Relaxed structures from a DFT study of Sn on Si's site next to interstitial F in Si (Fd-3m)

They can include metastable forms and reference structures, such as a clean host or a free molecule. Learned potentials proposed many of the starting structures, and made any amorphous part.

A periodic cell (FSi215Sn, charge -1), relaxed in HSE06:
217
Lattice="16.3327 0 0 0 0 16.3327 0 -16.3327 0" pbc="T T T"
Si 0.682 -15.65 0.678
Si 6.133 -15.649 0.688
Si 11.566 -15.65 0.682
Si 3.407 -12.932 0.683
Si 8.85 -12.93 0.678
Si 14.289 -12.927 0.682
Si 0.684 -10.186 0.703
Si 6.127 -10.211 0.678
Si 11.569 -10.21 0.678
Si 3.406 -7.488 0.674
Si 8.85 -7.488 0.678
Si 14.289 -7.493 0.688
Si 0.681 -4.766 0.677
Si 6.128 -4.766 0.674
Si 11.571 -4.767 0.683
Si 3.406 -2.042 0.677
Si 8.825 -2.045 0.703
Si 14.289 -2.042 0.678
Si 4.767 -14.288 2.042
Si 10.208 -14.288 2.042
Si 15.652 -14.289 2.039
Si 2.043 -11.57 2.041
Si 7.488 -11.57 2.04
Si 12.928 -11.569 2.042
Si 4.765 -8.85 2.038
Si 10.21 -8.848 2.04
Si 15.65 -8.841 2.047
Si 2.044 -6.13 2.033
Si 7.489 -6.126 2.038
Si 12.927 -6.128 2.042
Si 4.769 -3.404 2.033
Si 10.21 -3.403 2.041
Si 15.651 -3.405 2.035
Si 2.045 -0.679 2.035
Si 7.48 -0.678 2.047
Si 12.929 -0.68 2.039
Si 3.405 -15.652 3.398
Si 14.29 -15.65 3.399
Si 8.839 -15.649 3.395
Si 0.679 -12.928 3.402
Si 6.126 -12.93 3.402
Si 11.569 -12.93 3.405
Si 3.406 -10.214 3.4
Si 8.85 -10.21 3.401
Si 14.289 -10.2 3.395
Si 0.686 -7.497 3.392
Si 6.13 -7.49 3.398
Si 11.57 -7.486 3.402
Si 3.414 -4.774 3.387
Si 8.854 -4.766 3.4
Si 14.291 -4.765 3.398
Si 0.685 -2.045 3.392
Si 6.136 -2.047 3.392
Si 11.567 -2.039 3.402
Si 15.649 -11.553 4.748
Si 15.649 -6.154 4.734
Si 2.054 -3.414 4.74
Si 4.794 -0.676 4.734
Si 10.192 -0.677 4.748
Si 2.042 -14.292 4.763
Si 7.486 -14.288 4.761
Si 12.931 -14.291 4.767
Si 4.764 -11.572 4.764
Si 10.209 -11.569 4.765
Si 2.044 -8.855 4.758
Si 7.489 -8.85 4.762
Si 12.927 -8.846 4.761
Si 4.77 -6.13 4.758
Si 10.212 -6.125 4.764
Si 7.495 -3.404 4.758
Si 12.932 -3.402 4.763
Si 15.655 -0.683 4.752
Si 0.683 -15.663 6.116
Si 6.13 -15.652 6.123
Si 11.548 -15.657 6.104
Si 3.401 -12.933 6.126
Si 8.845 -12.932 6.121
Si 14.296 -12.909 6.104
Si 0.681 -10.211 6.122
Si 6.128 -10.214 6.122
Si 11.571 -10.205 6.121
Si 3.414 -7.502 6.114
Si 8.854 -7.488 6.122
Si 14.291 -7.49 6.123
Si 0.704 -4.822 6.066
Si 6.141 -4.774 6.114
Si 11.572 -4.762 6.126
Si 3.462 -2.064 6.066
Si 8.85 -2.042 6.122
Si 14.303 -2.044 6.116
Si 15.659 -14.261 7.447
Si 15.661 -3.489 7.399
Si 2.129 -0.689 7.399
Si 12.901 -0.686 7.447
Si 4.765 -14.292 7.486
Si 10.201 -14.285 7.48
Si 2.039 -11.572 7.488
Si 7.487 -11.57 7.485
Si 12.925 -11.561 7.48
Si 4.769 -8.855 7.484
Si 15.651 -8.853 7.483
Si 10.21 -8.847 7.485
Si 2.054 -6.148 7.474
Si 7.495 -6.13 7.484
Si 12.932 -6.125 7.486
Si 4.788 -3.414 7.474
Si 10.211 -3.4 7.488
Si 7.493 -0.679 7.483
Si 0.932 -2.292 8.597
Si 14.115 -15.476 8.681
Si 3.411 -15.663 8.844
Si 8.85 -15.65 8.846
Si 6.126 -12.928 8.849
Si 11.494 -12.855 8.833
Si 3.406 -10.211 8.846
Si 8.825 -10.186 8.844
Si 14.289 -10.211 8.846
Si 0.685 -7.496 8.843
Si 6.137 -7.497 8.841
Si 11.567 -7.486 8.849
Si 3.463 -4.823 8.824
Si 8.851 -4.766 8.846
Si 14.303 -4.772 8.844
Si 6.135 -2.045 8.843
Si 0.675 -12.927 8.853
Si 11.567 -2.035 8.853
F 16.326 -1.353 9.541
Si 2.081 -14.261 10.202
Si 7.489 -14.289 10.208
Si 12.845 -14.205 10.181
Si 4.78 -11.553 10.212
Si 15.644 -11.566 10.216
Si 10.164 -11.525 10.211
Si 2.045 -8.853 10.209
Si 7.481 -8.841 10.21
Si 12.929 -8.85 10.208
Si 4.794 -6.155 10.212
Si 10.192 -6.14 10.212
Si 15.655 -6.136 10.205
Si 2.13 -3.49 10.199
Si 7.493 -3.405 10.209
Si 12.901 -3.441 10.202
Si 4.775 -0.683 10.205
Si 10.206 -0.672 10.216
Sn 14.982 -0.01 10.878
Si 6.128 -15.65 11.571
Si 11.585 -15.653 11.568
Si 3.423 -12.909 11.564
Si 8.846 -12.927 11.571
Si 14.293 -12.945 11.568
Si 0.682 -10.211 11.571
Si 6.133 -10.2 11.572
Si 11.566 -10.206 11.571
Si 3.405 -7.491 11.569
Si 8.839 -7.494 11.572
Si 14.29 -7.489 11.571
Si 0.684 -4.772 11.557
Si 6.13 -4.765 11.569
Si 11.548 -4.784 11.564
Si 3.411 -2.044 11.557
Si 8.85 -2.042 11.571
Si 0.847 -15.475 11.746
Si 14.115 -2.207 11.746
Si 4.761 -14.291 12.929
Si 10.209 -14.297 12.924
Si 2.048 -11.561 12.936
Si 7.485 -11.569 12.933
Si 12.937 -11.569 12.924
Si 4.767 -8.846 12.933
Si 10.208 -8.846 12.933
Si 15.652 -8.849 12.931
Si 2.042 -6.125 12.928
Si 7.486 -6.128 12.933
Si 12.931 -6.122 12.929
Si 4.765 -3.402 12.928
Si 10.201 -3.408 12.936
Si 7.489 -0.68 12.931
Si 15.679 -14.205 13.016
Si 15.659 -3.441 12.959
Si 2.081 -0.687 12.959
Si 12.844 -0.707 13.016
Si 3.423 -15.657 14.312
Si 14.293 -15.653 14.276
Si 8.846 -15.65 14.294
Si 6.123 -12.93 14.291
Si 11.575 -12.935 14.286
Si 3.407 -10.205 14.289
Si 8.85 -10.21 14.291
Si 14.289 -10.206 14.294
Si 0.679 -7.486 14.293
Si 6.126 -7.486 14.291
Si 11.569 -7.484 14.291
Si 3.401 -4.762 14.288
Si 8.845 -4.767 14.289
Si 14.296 -4.784 14.312
Si 0.675 -2.035 14.294
Si 6.126 -2.039 14.293
Si 0.694 -12.854 14.367
Si 11.494 -2.055 14.366
Si 10.213 -11.573 15.647
Si 4.764 -6.125 15.649
Si 2.039 -3.4 15.649
Si 2.048 -14.285 15.66
Si 7.486 -14.288 15.652
Si 12.937 -14.297 15.652
Si 4.763 -11.569 15.652
Si 15.65 -11.525 15.696
Si 2.043 -8.847 15.65
Si 7.488 -8.848 15.651
Si 12.928 -8.846 15.652
Si 10.209 -6.123 15.652
Si 15.649 -6.14 15.668
Si 7.487 -3.403 15.65
Si 12.925 -3.408 15.66
Si 4.78 -0.677 15.668
Si 10.164 -0.677 15.696
Si 15.644 -0.672 15.654

A periodic cell (FSi215Sn, net moment 1 μB), relaxed in HSE06:
217
Lattice="16.3327 0 0 0 0 16.3327 0 -16.3327 0" pbc="T T T"
Si 6.128 -15.651 0.683
Si 0.723 -15.638 0.707
Si 11.537 -15.618 0.713
Si 3.439 -12.919 0.71
Si 8.837 -12.921 0.687
Si 14.306 -12.888 0.707
Si 0.692 -10.172 0.71
Si 6.126 -10.2 0.685
Si 11.567 -10.202 0.682
Si 3.411 -7.485 0.685
Si 8.847 -7.483 0.681
Si 14.292 -7.483 0.683
Si 0.69 -4.774 0.687
Si 6.128 -4.764 0.681
Si 11.572 -4.768 0.677
Si 14.326 -2.074 0.713
Si 3.409 -2.044 0.682
Si 8.842 -2.039 0.677
Si 15.651 -14.292 2.046
Si 2.046 -11.565 2.049
Si 7.481 -11.562 2.046
Si 4.765 -8.846 2.046
Si 10.206 -8.842 2.043
Si 2.049 -6.13 2.046
Si 7.489 -6.122 2.042
Si 12.93 -6.124 2.044
Si 4.769 -3.405 2.043
Si 10.215 -3.396 2.035
Si 7.487 -0.681 2.044
Si 4.782 -14.292 2.06
Si 10.181 -14.273 2.068
Si 12.925 -11.55 2.06
Si 15.651 -8.829 2.06
Si 15.671 -3.43 2.068
Si 2.061 -0.686 2.06
Si 12.935 -0.676 2.057
Si 3.415 -15.653 3.414
Si 8.835 -15.65 3.415
Si 14.292 -15.652 3.414
Si 0.681 -12.93 3.404
Si 6.13 -12.926 3.413
Si 11.563 -12.921 3.412
Si 3.405 -10.206 3.41
Si 8.846 -10.204 3.403
Si 14.291 -10.196 3.414
Si 0.685 -7.481 3.414
Si 6.127 -7.484 3.404
Si 11.569 -7.483 3.403
Si 3.407 -4.765 3.403
Si 8.852 -4.759 3.397
Si 14.293 -4.776 3.415
Si 0.69 -2.048 3.412
Si 6.128 -2.042 3.403
Si 11.572 -2.039 3.407
Si 2.044 -14.291 4.764
Si 7.479 -14.291 4.771
Si 12.929 -14.286 4.766
Si 4.762 -11.569 4.77
Si 10.204 -11.562 4.769
Si 15.652 -11.567 4.764
Si 2.042 -8.849 4.77
Si 7.484 -8.846 4.765
Si 12.926 -8.84 4.767
Si 4.765 -6.127 4.765
Si 10.207 -6.122 4.761
Si 15.653 -6.132 4.771
Si 2.049 -3.407 4.769
Si 7.489 -3.404 4.761
Si 12.93 -3.405 4.763
Si 4.771 -0.685 4.767
Si 10.206 -0.681 4.763
Si 15.657 -0.682 4.766
Si 0.685 -15.655 6.124
Si 6.124 -15.654 6.126
Si 11.566 -15.652 6.121
Si 3.4 -12.931 6.129
Si 8.836 -12.926 6.119
Si 14.289 -12.926 6.124
Si 0.68 -10.211 6.129
Si 6.123 -10.207 6.127
Si 11.564 -10.2 6.123
Si 3.404 -7.488 6.127
Si 8.846 -7.484 6.122
Si 14.29 -7.487 6.126
Si 0.685 -4.775 6.119
Si 6.127 -4.765 6.122
Si 11.569 -4.764 6.122
Si 3.411 -2.047 6.123
Si 8.847 -2.042 6.122
Si 14.292 -2.045 6.121
Si 4.767 -14.292 7.482
Si 10.19 -14.292 7.467
Si 15.651 -14.293 7.478
Si 2.037 -11.574 7.493
Si 7.48 -11.569 7.487
Si 12.926 -11.562 7.477
Si 4.761 -8.85 7.489
Si 10.203 -8.846 7.485
Si 15.652 -8.844 7.482
Si 2.042 -6.131 7.487
Si 7.484 -6.127 7.484
Si 12.926 -6.129 7.479
Si 4.765 -3.408 7.485
Si 10.206 -3.405 7.481
Si 15.651 -3.421 7.467
Si 2.049 -0.685 7.477
Si 7.482 -0.685 7.478
Si 12.928 -0.683 7.48
Si 3.414 -15.659 8.835
Si 8.835 -15.653 8.835
Si 14.292 -15.652 8.837
Si 6.12 -12.931 8.849
Si 11.539 -12.919 8.811
Si 8.84 -10.206 8.845
Si 14.284 -10.197 8.835
Si 0.68 -7.491 8.849
Si 6.123 -7.488 8.845
Si 11.564 -7.485 8.838
Si 3.405 -4.771 8.845
Si 8.846 -4.765 8.842
Si 14.291 -4.776 8.835
Si 0.692 -2.072 8.811
Si 6.126 -2.047 8.838
Si 11.567 -2.044 8.84
Si 0.671 -12.94 8.852
Si 3.398 -10.212 8.851
Si 2.056 -14.299 10.194
Si 7.485 -14.291 10.206
Si 12.887 -14.284 10.152
Si 4.756 -11.574 10.212
Si 10.2 -11.565 10.204
Si 15.645 -11.555 10.194
Si 2.037 -8.854 10.212
Si 7.48 -8.849 10.207
Si 12.926 -8.838 10.2
Si 4.762 -6.131 10.207
Si 10.204 -6.13 10.2
Si 15.652 -6.126 10.206
Si 2.046 -3.411 10.204
Si 7.481 -3.407 10.2
Si 12.925 -3.422 10.189
Si 4.773 -0.685 10.2
Si 10.189 -0.686 10.189
Si 15.66 -0.724 10.152
Si 0.762 -15.783 11.487
Si 11.542 -15.638 11.526
Si 14.161 -12.849 11.487
Si 14.306 -2.069 11.526
Si 6.126 -15.655 11.564
Si 3.398 -12.94 11.578
Si 8.845 -12.93 11.568
Si 0.671 -10.213 11.578
Si 6.12 -10.211 11.57
Si 11.539 -10.172 11.557
Si 3.4 -7.491 11.57
Si 8.836 -7.481 11.565
Si 14.289 -7.485 11.564
Si 0.681 -4.765 11.568
Si 6.13 -4.775 11.565
Si 11.563 -4.774 11.56
Si 3.439 -2.072 11.557
Si 8.837 -2.048 11.56
Si 12.89 -0.721 12.811
Si 4.772 -14.293 12.931
Si 10.204 -14.292 12.931
Si 2.056 -11.555 12.937
Si 7.485 -11.567 12.93
Si 12.887 -11.514 12.922
Si 4.767 -8.844 12.93
Si 10.19 -8.829 12.931
Si 15.651 -8.839 12.931
Si 2.044 -6.126 12.93
Si 7.479 -6.132 12.929
Si 12.929 -6.127 12.925
Si 4.782 -3.421 12.931
Si 10.181 -3.43 12.911
Si 15.651 -3.407 12.931
Si 2.097 -0.724 12.922
Si 7.484 -0.682 12.925
Sn 15.625 -14.318 12.957
Si 3.412 -15.652 14.29
Si 8.835 -15.652 14.29
Si 6.126 -12.926 14.293
Si 11.542 -12.887 14.276
Si 3.414 -10.197 14.298
Si 8.835 -10.196 14.291
Si 14.292 -10.199 14.29
Si 0.685 -7.485 14.293
Si 6.124 -7.487 14.292
Si 11.566 -7.482 14.29
Si 3.415 -4.776 14.291
Si 8.835 -4.776 14.289
Si 14.292 -4.776 14.29
Si 0.723 -2.069 14.277
Si 11.537 -2.074 14.256
Si 6.128 -2.045 14.29
Si 0.762 -12.849 14.421
Si 14.015 -15.928 14.567
Si 12.935 -3.418 15.647
Si 10.193 -0.676 15.647
F 13.024 -0.587 15.558
Si 2.097 -14.284 15.695
Si 7.484 -14.286 15.654
Si 12.89 -14.173 15.692
Si 4.773 -11.562 15.657
Si 10.189 -11.55 15.657
Si 15.66 -11.514 15.695
Si 2.049 -8.838 15.657
Si 7.482 -8.84 15.656
Si 12.928 -8.842 15.654
Si 4.771 -6.129 15.656
Si 10.206 -6.124 15.652
Si 15.657 -6.127 15.654
Si 2.061 -3.422 15.657
Si 7.487 -3.405 15.652
Si 4.769 -0.683 15.654
Si 15.771 -0.721 15.692
